Simulation summary

At the r2SCAN level, amorphous SiO2/HfO2 with an oxide layer of 50% Al and 50% Ce (remark: a learned potential made the glass) shows a gate threshold voltage shift of -0.277 V, an increase in total thickness (Δd) of 2.47 Å and an energy per cation relative to the crystalline oxide of 0.440 eV.
At the r2SCAN level, amorphous SiO2/HfO2 with an oxide layer of Gd (remark: a learned potential made the glass) shows a gate threshold voltage shift of -0.396 V, an increase in total thickness (Δd) of 2.65 Å and an energy per cation relative to the crystalline oxide of -0.181 eV.
According to r2SCAN, (B,Ta)O_x-inserted amorphous SiO₂/HfO₂ (inserted cations: 50% B, 50% Ta) (remark: a learned potential made the glass) has a gate threshold voltage shift of -0.271 V, an increase in total thickness (Δd) of 2.79 Å and an energy per cation relative to the crystalline oxide of 0.187 eV.
According to r2SCAN, (Ba,Sn)O_x-inserted amorphous SiO₂/HfO₂ (inserted cations: 50% Ba, 50% Sn) (remark: a learned potential made the glass) has a gate threshold voltage shift of -0.791 V, an increase in total thickness (Δd) of 2.94 Å and an energy per cation relative to the crystalline oxide of -0.550 eV.